Compound & Symmetry & Theory & Remark & K$_{0}$ [GPa] \\
\hline
FeNiPt$_{8}$ & P2/m & EAM (force field) & - & 251 \\
Al$_{2}$CS & P$\bar{4}$m2 & r2SCAN & - & 123 \\
F$_{2}$H$_{4}$P$_{2}$Sn & C2/m & HSE06+D3(BJ) & doubtful: the cell is unstable against strain in DFT & 21 \\
CoHf$_{8}$RhZn$_{2}$ & I4/mmm & MACE-MPA-0 (machine-learned potential) & - & 127 \\
AgAlHfPd & F$\bar{4}$3m & PBEsol & - & 154 \\
Cd7S6Se & R3m & PBEsol & - & 60 \\
Gd4P3Sb & Cmmm & r2SCAN & - & 78 \\
AlO$_{6}$ScSr$_{2}$ & Fm$\bar{3}$m & PBEsol & - & 147 \\
CoO$_{6}$PbRu & P312 & PBEsol & - & 90 \\
MgSnTe$_{2}$ & R$\bar{3}$m & MACE-MPA-0 (machine-learned potential) & - & 41 \\
At$_{3}$CaRb & P6$_{3}$/mmc & PET-MAD-S 1.6 (machine-learned potential) & - & 10 \\
F$_{6}$MgNaRb$_{2}$ & Fm$\bar{3}$m & vdW-DF-cx & - & 38 \\